{"compound": "intermetallic Cs3InSn5", "space_group": "I4mm", "method": "r2SCAN meta-GGA", "total magnetic moment per atom [μB/atom]": 0.00}
{"compound": "intermetallic Li3Pd", "space_group": "Fm-3m", "method": "GGA-PBE", "total magnetic moment per atom [μB/atom]": 0.00}
{"compound": "AgSbS2", "space_group": "P-1", "method": "r2SCAN+rVV10", "total magnetic moment per atom [μB/atom]": 0.00}
{"compound": "GaAlN2", "space_group": "Pna21", "method": "GGA-PBE", "total magnetic moment per atom [μB/atom]": 0.00}